Computed values

Q: What does PET-MAD-S 1.6 (machine-learned potential) give for HfTaTi$_{2}$N$_{4}$ (No. 47)?
A: The formation enthalpy is -1.73 eV per atom.

Q: What does PET-OMat-S (machine-learned potential) give for NiGeN$_{2}$ (No. 194)?
A: The formation enthalpy is 0.50 eV per atom.

Task: estimate the MACE-MPA-0 (machine-learned potential) result for LaNiGa$_{3}$ (No. 107).
Answer: formation enthalpy -0.65 eV per atom

Q: What does PBEsol give for Ba$_{2}$CaCl$_{6}$ (No. 189)?
A: The formation enthalpy is -2.57 eV per atom.

Q: What does PBEsol give for PtCu (No. 129)?
A: The formation enthalpy is -0.09 eV per atom.

Task: estimate the SCAN+rVV10 result for Pb5Se3Te2 (Immm).
Answer: formation enthalpy -0.47 eV per atom

Task: estimate the TPSS result for HfTi4VN6 (P3m1) (remark: doubtful: it includes the strain energy of another functional's geometry).
Answer: formation enthalpy -1.66 eV per atom

Task: estimate the r2SCAN result for InGa$_{3}$P$_{2}$As$_{2}$ (No. 115).
Answer: formation enthalpy -0.44 eV per atom

Task: estimate the LAK result for Cs$_{4}$BeAs$_{2}$ (No. 166) (remark: doubtful: it includes the strain energy of another functional's geometry).
Answer: formation enthalpy -0.51 eV per atom

Task: estimate the SCAN+rVV10 result for Ba2SrPbPt2O6 (Cm) (remark: doubtful: it includes the strain energy of another functional's geometry).
Answer: formation enthalpy -1.96 eV per atom

Q: What does PBEsol give for InGa$_{2}$Al (No. 166)?
A: The formation enthalpy is 0.07 eV per atom.

Task: estimate the TM result for Sr$_{2}$SiGeN$_{4}$ (No. 82).
Answer: formation enthalpy -0.96 eV per atom

Task: estimate the revTPSS result for Ca$_{4}$TaNbN$_{6}$ (No. 5) (remark: doubtful: it includes the strain energy of another functional's geometry).
Answer: formation enthalpy -1.21 eV per atom

Task: estimate the LAK result for Rb$_{2}$HfCl$_{2}$Br$_{4}$ (No. 12) (remark: doubtful: it includes the strain energy of another functional's geometry).
Answer: formation enthalpy -2.15 eV per atom

Q: What does RPA@r2SCAN give for SnAuAgIn (No. 119)?
A: The formation enthalpy is 0.01 eV per atom.

Q: What does LDA give for BaZrN2 (P4/nmm) (remark: doubtful: it includes the strain energy of another functional's geometry)?
A: The formation enthalpy is -1.59 eV per atom.

Task: estimate the SevenNet-l3i5 (machine-learned potential) result for Mg$_{2}$LuAg (No. 216).
Answer: formation enthalpy -0.15 eV per atom

Q: What does HSE06 give for Zr$_{3}$AlC$_{2}$N$_{2}$ (No. 156) (remark: doubtful: it includes the strain energy of another functional's geometry)?
A: The formation enthalpy is -0.97 eV per atom.

Task: estimate the r2SCAN result for AgHg$_{2}$InTe$_{4}$ (No. 121).
Answer: formation enthalpy -0.29 eV per atom

Task: estimate the MACE-MPA-0 (machine-learned potential) result for ScSeO (No. 64).
Answer: formation enthalpy -2.41 eV per atom

Task: estimate the PET-OMAD-S+D3(BJ) (machine-learned potential) result for Ba$_{3}$CaS$_{4}$ (No. 123).
Answer: formation enthalpy -2.22 eV per atom

Task: estimate the PBEsol result for LiAgSe (No. 67).
Answer: formation enthalpy -0.60 eV per atom

Q: What does PET-MAD-S 1.6 (machine-learned potential) give for Rb$_{3}$KN$_{4}$F$_{2}$ (No. 8)?
A: The formation enthalpy is -1.27 eV per atom.

Task: estimate the r2SCAN result for Cu$_{3}$In$_{4}$ (No. 65).
Answer: formation enthalpy 0.05 eV per atom

Q: What does mBEEF give for YTi$_{2}$Fe$_{3}$ (No. 123)?
A: The formation enthalpy is -0.12 eV per atom.

Task: estimate the WC result for TiPb$_{2}$O$_{6}$ (No. 162).
Answer: formation enthalpy -1.47 eV per atom

Task: estimate the LDA result for ScInN$_{2}$ (No. 12) (remark: doubtful: it includes the strain energy of another functional's geometry).
Answer: formation enthalpy -1.11 eV per atom

Q: What does PBEsol give for CaPd$_{2}$Sn (No. 166)?
A: The formation enthalpy is -0.71 eV per atom.

Q: What does HSE06 give for TlInS (No. 63)?
A: The formation enthalpy is -0.37 eV per atom.

Task: estimate the PBEsol result for Y$_{2}$Au$_{2}$Al (No. 65).
Answer: formation enthalpy -0.76 eV per atom

Task: estimate the r2SCAN+rVV10 result for CaZr$_{2}$Ni$_{2}$ (No. 139).
Answer: formation enthalpy -0.14 eV per atom

Task: estimate the PBEsol result for Ga3PAs2 (Imm2).
Answer: formation enthalpy -0.34 eV per atom